Crystal & Symmetry & Functional & Atomic volume [Å3/atom] \\
\hline
RuCoSi2 & P4/mmm & PET-OMat-S (machine-learned potential) & 12 \\